scalar-relativistic MP2 run on pair of neutral P and Rb atoms in vacuum, lowest electronic state found, classical scattering, repulsive part of the potential, vs. center-of-mass energy (remark: not checked against measurements) finished: diffusion cross section at 100 eV = 4.03 Å², diffusion cross section at 300 eV = 2.32 Å², diffusion cross section at 1000 eV = 1.09 Å², diffusion cross section at 3000 eV = 0.513 Å²
scalar-relativistic Hartree-Fock run on pair of neutral S and Zr atoms in vacuum, lowest electronic state found, classical scattering, repulsive part of the potential, vs. center-of-mass energy (remark: not checked against measurements) finished: diffusion cross section at 100 eV = 4.05 Å², diffusion cross section at 300 eV = 2.42 Å², diffusion cross section at 1000 eV = 1.16 Å², diffusion cross section at 3000 eV = 0.557 Å²
scalar-relativistic CCSD(T) run on pair of neutral F and Sc atoms in vacuum, lowest electronic state found, classical scattering, repulsive part of the potential, vs. center-of-mass energy (remark: not checked against measurements) finished: diffusion cross section at 100 eV = 2.20 Å², diffusion cross section at 300 eV = 1.27 Å², diffusion cross section at 1000 eV = 0.613 Å², diffusion cross section at 3000 eV = 0.249 Å²
scalar-relativistic CCSD(T) run on pair of neutral Kr and Ag atoms in vacuum, lowest electronic state found, classical scattering, repulsive part of the potential, vs. center-of-mass energy (remark: not checked against measurements) finished: diffusion cross section at 100 eV = 4.75 Å², diffusion cross section at 300 eV = 3.04 Å²
scalar-relativistic Hartree-Fock run on pair of neutral Na and Ag atoms in vacuum, lowest electronic state found, classical scattering, repulsive part of the potential, vs. center-of-mass energy (remark: not checked against measurements) finished: diffusion cross section at 100 eV = 3.55 Å², diffusion cross section at 300 eV = 2.07 Å², diffusion cross section at 1000 eV = 1.02 Å², diffusion cross section at 3000 eV = 0.482 Å²
scalar-relativistic CCSD(T) run on pair of neutral Nb and Ru atoms in vacuum, lowest electronic state found, classical scattering, repulsive part of the potential, vs. center-of-mass energy (remark: not checked against measurements; less sure, as one determinant describes the pair poorly) finished: diffusion cross section at 100 eV = 4.34 Å², diffusion cross section at 300 eV = 2.96 Å², diffusion cross section at 1000 eV = 1.75 Å², diffusion cross section at 3000 eV = 0.930 Å²
scalar-relativistic CCSD(T) run on pair of neutral Sc and Re atoms in vacuum, lowest electronic state found, classical scattering, repulsive part of the potential, vs. center-of-mass energy (remark: not checked against measurements; less sure, as one determinant describes the pair poorly) finished: diffusion cross section at 100 eV = 3.99 Å², diffusion cross section at 300 eV = 2.60 Å², diffusion cross section at 1000 eV = 1.48 Å², diffusion cross section at 3000 eV = 0.788 Å²
scalar-relativistic r²SCAN run on pair of neutral Na and Cr atoms in vacuum, lowest electronic state found, classical scattering, repulsive part of the potential, vs. center-of-mass energy (remark: not checked against measurements) finished: diffusion cross section at 100 eV = 2.85 Å², diffusion cross section at 300 eV = 1.51 Å², diffusion cross section at 1000 eV = 0.693 Å², diffusion cross section at 3000 eV = 0.313 Å²